| Formula | Space group | Case | Method | Remark | Result | lab value |
|---|---|---|---|---|---|---|
| SnSi3 | P-3m1 | at 1.5 GPa | SCAN0 | doubtful | computed smallest direct gap 1.484 eV | - |
| Y2Sc3In2N7 | R3m | -4.5% biaxial strain in the (0001) plane | DD-PBE0 | - | computed smallest direct gap 1.570 eV | - |
| SrO | #194 | started as P63/mmc | r2SCAN0 | - | computed smallest direct gap 4.928 eV; energy relative to the rock-salt phase 91.81 meV/atom | SrO (NaCl type, Fm-3m): smallest direct gap = 5.79 eV (single crystal, 2 K, direct gap at X point) |
| ordered WAl₀.₅Ga₀.₅S₄ | #8 | +2.25% shear strain between [010] and [100] | HSE06 | - | computed smallest direct gap 1.054 eV | - |
| InGa₄AlN₆ | #156 | - | TASK | - | computed smallest direct gap 1.994 eV | - |
| Al₂S₃ | #109 | - | HSE06 | - | computed smallest direct gap 4.258 eV | Al2S3 (α, P61): band gap = 4.1 eV (300 K) |
| NaAgO₂ | #15 | - | HSE06 | - | computed smallest direct gap 3.181 eV | - |
| MgZn5S2Se4 | Cm | -0.5% uniaxial strain along [001] | HSE06 | - | computed smallest direct gap 2.752 eV | - |
| CdTa₂O₆ | #44 | on the lattice of ZnTa2O6 | DD-PBE0 | - | computed smallest direct gap 4.787 eV | - |
| wurtzite SiC | - | +0.5% uniaxial strain along [11-20] | PBEsol+D3 | - | computed smallest direct gap 3.801 eV | unstrained SiC (cubic, F-43m): smallest direct gap = 6.0 eV (300 K) |
| Mg₄BiAsN₆ | #8 | - | B3LYP | - | computed smallest direct gap 2.829 eV | - |
| SrAu₂SiSSe₃ | #1 | - | GW (G0W0 from r2SCAN) | - | computed smallest direct gap 2.667 eV | - |